adsorbed cyclo-CCCCHCHCH on the (211) surface of rhodium; rev-vdW-DF2; minimum bond length from adsorbed-species carbon to surface rhodium: 1.96 angstrom; length of the longest C-C bond within the adsorbed species: 1.44 angstrom; d_C–H of the adsorbed species: 1.09 angstrom